First-principles data

adsorbed H<sub>2</sub>O → adsorbed OH + adsorbed H on Ru(10-15) bearing 2.4 Me-amd ligands per nm² (1.69 nm² cell, Me-amd: N,N'-dimethylacetamidinate) was studied in harmonic transition-state theory on r2SCAN+rVV10//rev-vdW-DF2 (remark: the same calculation in rev-vdW-DF2 missed its lab check on clean surfaces' barriers; any barrier to entering the layer is left out), where its log10 of the reactive sticking coefficient at 300 °C, neglecting site blocking by the layer equals -1.2.
the reaction HCOOH* → HCOO* + H* on Rh(111) precovered with 1.3 (Cp) per nm² (1.57 nm² cell) was studied in harmonic transition-state theory on rev-vdW-DF2 (remark: this method missed its lab check on clean surfaces' barriers; any barrier to entering the layer is left out), where its log10 of the reactive sticking coefficient at 300 °C, neglecting site blocking by the layer equals 0.0.
the reaction CH3CH(CH3)OH* → CH3CH(CH3)O* + H* on Mo(110) precovered with 5.3 Br per nm² (1.12 nm² cell) was studied in harmonic transition-state theory on rev-vdW-DF2 (remark: this method missed its lab check on clean surfaces' barriers; any barrier to entering the layer is left out; may be too fast, as any rise to the separated fragments isn't counted), where its log10 of the reactive sticking coefficient at 300 °C, neglecting site blocking by the layer equals -0.5.
the reaction Al(CH3)2Cl* → Al(CH3)Cl* + CH3* on Al-terminated RuAl(100) precovered with 1.9 PF3 per nm² (1.07 nm² cell) was studied in harmonic transition-state theory on optB88-vdW//rev-vdW-DF2 (remark: the same calculation in rev-vdW-DF2 missed its lab check on clean surfaces' barriers; the surface itself rearranges; may be too fast, as any rise to the separated fragments isn't counted), where its log10 of the reactive sticking coefficient at 300 °C, neglecting site blocking by the layer equals 0.0.
Within harmonic transition-state theory on r2SCAN+rVV10//rev-vdW-DF2, the reaction Ni(dmap)2* → Ni(CH3N(CH3)CHCH(CH3)O)(dmap)* + H* on Ni/Si-terminated NiSi(111) precovered with 3.9 I per nm² (1.54 nm² cell, dmap: 1-dimethylamino-2-propoxide) (remark: the same calculation in rev-vdW-DF2 missed its lab check on clean surfaces' barriers; the barrier may be far too high, as the path may not begin at the reactant's lowest pose; the layer rearranges into a higher form than its reference, and a lower one may exist; any barrier to entering the layer is left out; may be too fast, as any rise to the separated fragments isn't counted) is found to have a log10 of the reactive sticking coefficient at 300 °C, neglecting site blocking by the layer of 0.0.
the reaction SiHCl<sub>3</sub>* → SiCl<sub>3</sub>* + H* on Ru/Si-terminated CsCl-type RuSi(110) precovered with 12.3 O per nm² (0.97 nm² cell) was studied in harmonic transition-state theory on r2SCAN+rVV10//rev-vdW-DF2 (remark: the same calculation in rev-vdW-DF2 missed its lab check on clean surfaces' barriers; the layer has a lower arrangement that the search missed; the barrier may be too high, as the path starts above the reactants' lowest state; the surface itself rearranges; counts from the reactant's rearranged layer; the top may be too high, as its layer is in a higher form than the reactant's; the search may have missed a lower arrangement of the layer; may include a further rebuilding of the surface; may be too fast, as any rise to the separated fragments isn't counted), where its log10 of the reactive sticking coefficient at 300 °C, neglecting site blocking by the layer equals -12.8.
Within harmonic transition-state theory on r2SCAN+rVV10//rev-vdW-DF2, the elementary step WOF<sub>4</sub>* → WF<sub>4</sub>* + O* on the Si termination of tetragonal WSi<sub>2</sub>(112) at 6.4 nm⁻² Cl precoverage (1.24 nm² cell) (remark: the same calculation in rev-vdW-DF2 missed its lab check on clean surfaces' barriers; the layer has a lower arrangement that the search missed; the saddle has no imaginary mode on a rigid slab; the surface itself rearranges; may include a further rebuilding of the surface; may be too fast, as any rise to the separated fragments isn't counted) is found to have a log10 of the reactive sticking coefficient at 300 °C, neglecting site blocking by the layer of -16.0.
N<sub>2</sub>O* dissociation into N<sub>2</sub>* + O* on the Ir(111) surface at an acac coverage of 3.1 nm⁻² (1.61 nm² cell, acac: acetylacetonate) was studied in harmonic transition-state theory on RPBE//rev-vdW-DF2 (remark: the layer has a lower arrangement that the search missed; the search may have missed a lower arrangement of the layer), where its log10 of the reactive sticking coefficient at 300 °C, neglecting site blocking by the layer equals -9.9.
the reaction Cu(hfac)(cod)* → Cu(CF3C(O)CC(CF3)O)(cod)* + H* on Al-terminated θ-CuAl2(001) precovered with 3.8 CH3 per nm² (1.83 nm² cell, cod: 1,5-cyclooctadiene, hfac: hexafluoroacetylacetonate) was studied in harmonic transition-state theory on r2SCAN+rVV10//rev-vdW-DF2 (remark: the same calculation in rev-vdW-DF2 missed its lab check on clean surfaces' barriers; the surface itself rearranges; the search may have missed a lower arrangement of the layer; may be too fast, as any rise to the separated fragments isn't counted), where its log10 of the reactive sticking coefficient at 300 °C, neglecting site blocking by the layer equals 0.0.